Within r²SCAN, an O atom (bonded to 1 In, 2 Ga and 1 Zn; 2.93 Å from the defect) at an O vacancy holding two H (charge +2; as one H on metal and a hydroxyl; the missing O was bonded to 2 Ga and 1 Zn; nearest metals Ga at 1.8 Å, Ga at 1.9 Å, Zn at 2.5 Å, Zn at 3.9 Å and Ga at 3.9 Å) in InGaZnO4 with an amorphous structure (remark: not checked against measurements; a learned potential made the glass; without the cell's charged background, about 0.2 eV higher per unit of positive charge; with the core hole its sign may differ) is found to have an initial-state ΔBE(O 1s) vs. the O mean in the defect-free film of 0.64 eV and an initial-state O 1s core-level binding energy shift relative to the same atom in the defect-free structure of 0.12 eV.